Calculations on Cu2SnSb (P-6m2) (on the lattice of Ni2SnSb) with DFT-HSE06 yield a density of states within about 0.2 eV of the Fermi level of 0.289 states/eV per atom. Calculations on Ge4LiTiZr4 (P4/m) with rMS-RPBEl yield a density of states within about 0.2 eV of the Fermi level of 0.483 states/eV per atom. Calculations on CoCr2NiRh2 (Pm) with DFT (LDA) yield a density of states within about 0.2 eV of the Fermi level of 1.135 states/eV per atom. Calculations on Nb7Ni (I4/mmm) with DFT-r2SCAN yield a density of states within about 0.2 eV of the Fermi level of 0.828 states/eV per atom.